DFT results

BaMg2(BO3)2 [P-1] / r2SCAN shifted to the HSE06 gap / optical absorption edge at 1 μm⁻¹ (direct transitions only): 6.34 eV / theoretical onset energy in excess of the band gap E_g: 0.73 eV / optical absorption edge at 10 μm⁻¹ (direct transitions only): 7.58 eV / direct optical absorption coefficient α at λ = 589 nm: 0.00 per μm / ideal solar cell efficiency for a 0.5 μm thick absorber with direct absorption only: 0.0 %
triclinic LaTaO3(TeO3) [P-1, no. 2] / r2SCAN shifted to the HSE06 gap / optical absorption edge at 1 μm⁻¹ (direct transitions only): 4.97 eV / theoretical onset energy in excess of the band gap E_g: 0.06 eV / optical absorption edge at 10 μm⁻¹ (direct transitions only): 5.37 eV / direct optical absorption coefficient α at λ = 589 nm: 0.00 per μm / ideal solar cell efficiency for a 0.5 μm thick absorber with direct absorption only: 0.0 %
monoclinic Ba3Be2[B4O9(OH)](BO3) [Cm, no. 8] / r2SCAN shifted to the HSE06 gap / optical absorption edge at 1 μm⁻¹ (direct transitions only): 6.12 eV / theoretical onset energy in excess of the band gap E_g: 0.93 eV / optical absorption edge at 10 μm⁻¹ (direct transitions only): 7.39 eV / direct optical absorption coefficient α at λ = 589 nm: 0.00 per μm / ideal solar cell efficiency for a 0.5 μm thick absorber with direct absorption only: 0.0 %
monoclinic NaBi(SO4)2 [P2_1/m, no. 11] / r2SCAN shifted to the HSE06 gap / optical absorption edge at 1 μm⁻¹ (direct transitions only): 6.08 eV / theoretical onset energy in excess of the band gap E_g: 0.24 eV / optical absorption edge at 10 μm⁻¹ (direct transitions only): 6.16 eV / direct optical absorption coefficient α at λ = 589 nm: 0.00 per μm / ideal solar cell efficiency for a 0.5 μm thick absorber with direct absorption only: 0.0 %
orthorhombic GdDyS2Br2 [Pmm2, no. 25] / r2SCAN+rVV10 shifted to the HSE06 gap (remark: 4f levels left out) / optical absorption edge at 1 μm⁻¹ (direct transitions only): 3.91 eV / theoretical onset energy in excess of the band gap E_g: 0.14 eV / optical absorption edge at 10 μm⁻¹ (direct transitions only): 4.20 eV / direct optical absorption coefficient α at λ = 589 nm: 0.00 per μm / ideal solar cell efficiency for a 0.5 μm thick absorber with direct absorption only: 0.1 %
RbDyW2O8 [P-3m1] / r2SCAN shifted to the HSE06 gap (remark: 4f levels left out) / optical absorption edge at 1 μm⁻¹ (direct transitions only): 6.28 eV / theoretical onset energy in excess of the band gap E_g: 0.11 eV / optical absorption edge at 10 μm⁻¹ (direct transitions only): 6.50 eV / direct optical absorption coefficient α at λ = 589 nm: 0.00 per μm / ideal solar cell efficiency for a 0.5 μm thick absorber with direct absorption only: 0.0 %
Al2SnO4F2 [Pnma] / r2SCAN shifted to the HSE06 gap / optical absorption edge at 1 μm⁻¹ (direct transitions only): 5.04 eV / theoretical onset energy in excess of the band gap E_g: 0.09 eV / optical absorption edge at 10 μm⁻¹ (direct transitions only): 5.98 eV / direct optical absorption coefficient α at λ = 589 nm: 0.00 per μm / ideal solar cell efficiency for a 0.5 μm thick absorber with direct absorption only: 0.0 %
triclinic Pb(AsF6)F [P-1, no. 2] / r2SCAN+rVV10 shifted to the HSE06 gap / optical absorption edge at 1 μm⁻¹ (direct transitions only): 6.38 eV / theoretical onset energy in excess of the band gap E_g: 0.35 eV / optical absorption edge at 10 μm⁻¹ (direct transitions only): 6.85 eV / direct optical absorption coefficient α at λ = 589 nm: 0.00 per μm / ideal solar cell efficiency for a 0.5 μm thick absorber with direct absorption only: 0.0 %
triclinic C12H11NO3 [P-1, no. 2] / r2SCAN+rVV10 shifted to the HSE06 gap / optical absorption edge at 1 μm⁻¹ (direct transitions only): 4.39 eV / theoretical onset energy in excess of the band gap E_g: 0.16 eV / optical absorption edge at 10 μm⁻¹ (direct transitions only): 4.90 eV / direct optical absorption coefficient α at λ = 589 nm: 0.00 per μm / ideal solar cell efficiency for a 0.5 μm thick absorber with direct absorption only: 0.0 %
monoclinic K3CuPd2F9 [C2/m, no. 12] / r2SCAN shifted to the HSE06 gap / optical absorption edge at 1 μm⁻¹ (direct transitions only): 3.11 eV / theoretical onset energy in excess of the band gap E_g: 0.01 eV / optical absorption edge at 10 μm⁻¹ (direct transitions only): 3.39 eV / direct optical absorption coefficient α at λ = 589 nm: 0.00 per μm / ideal solar cell efficiency for a 0.5 μm thick absorber with direct absorption only: 3.3 %
trigonal Er2O2Se [P-3m1, no. 164] / r2SCAN shifted to the HSE06 gap (remark: 4f levels left out) / optical absorption edge at 1 μm⁻¹ (direct transitions only): 4.15 eV / theoretical onset energy in excess of the band gap E_g: 1.01 eV / optical absorption edge at 10 μm⁻¹ (direct transitions only): 4.92 eV / direct optical absorption coefficient α at λ = 589 nm: 0.00 per μm / ideal solar cell efficiency for a 0.5 μm thick absorber with direct absorption only: 0.2 %
rhombohedral Li2TlAsBr6 [R-3, no. 148] / r2SCAN+rVV10 shifted to the HSE06 gap / optical absorption edge at 1 μm⁻¹ (direct transitions only): 3.09 eV / theoretical onset energy in excess of the band gap E_g: 0.13 eV / optical absorption edge at 10 μm⁻¹ (direct transitions only): 3.41 eV / direct optical absorption coefficient α at λ = 589 nm: 0.00 per μm / ideal solar cell efficiency for a 0.5 μm thick absorber with direct absorption only: 3.3 %
triclinic C10H5ClF2N2OS [P-1, no. 2] / r2SCAN+rVV10 shifted to the HSE06 gap / optical absorption edge at 1 μm⁻¹ (direct transitions only): 3.72 eV / theoretical onset energy in excess of the band gap E_g: 0.07 eV / optical absorption edge at 10 μm⁻¹ (direct transitions only): 3.82 eV / direct optical absorption coefficient α at λ = 589 nm: 0.00 per μm / ideal solar cell efficiency for a 0.5 μm thick absorber with direct absorption only: 0.5 %
hexagonal KAs4O6At [P6/mmm, no. 191] / r2SCAN+rVV10 shifted to the HSE06 gap / optical absorption edge at 1 μm⁻¹ (direct transitions only): 3.75 eV / theoretical onset energy in excess of the band gap E_g: 0.45 eV / optical absorption edge at 10 μm⁻¹ (direct transitions only): 3.80 eV / direct optical absorption coefficient α at λ = 589 nm: 0.00 per μm / ideal solar cell efficiency for a 0.5 μm thick absorber with direct absorption only: 0.3 %
monoclinic Bi4Ti3O12 [Cc, no. 9] / r2SCAN shifted to the HSE06 gap with spin–orbit coupling / optical absorption edge at 1 μm⁻¹ (direct transitions only): 3.95 eV / theoretical onset energy in excess of the band gap E_g: 0.39 eV / optical absorption edge at 10 μm⁻¹ (direct transitions only): 4.27 eV / direct optical absorption coefficient α at λ = 589 nm: 0.00 per μm / ideal solar cell efficiency for a 0.5 μm thick absorber with direct absorption only: 0.1 %
NaBO2 [R-3c] / r2SCAN shifted to the HSE06 gap / optical absorption edge at 1 μm⁻¹ (direct transitions only): 6.92 eV / theoretical onset energy in excess of the band gap E_g: 0.87 eV / optical absorption edge at 10 μm⁻¹ (direct transitions only): 8.67 eV / direct optical absorption coefficient α at λ = 589 nm: 0.00 per μm / ideal solar cell efficiency for a 0.5 μm thick absorber with direct absorption only: 0.0 %